DFT results

compound; symmetry; functional; theoretical E_g^dir [eV]
Ba3 N3 Rb1 Te3; P21/c; DFT-HSE06; 2.48
Tl2Ag2SiS4; Ibam; DFT-HSE06; 2.45
AlSbO4; I41md; DFT-HSE06; 3.46
Cl2 I1 Li1 O2; Cmcm; DFT-HSE06; 3.57
Al1 S3 Si1; R-3; DFT-r2SCAN; 3.06
Ge1 S2 Sn1; P21/m; DFT-HSE06; 1.37
Be1 Mg1 Se2; I-42d; DFT-HSE06; 3.62
LiIn(CO3)2; R-3; DFT-HSE06; 6.24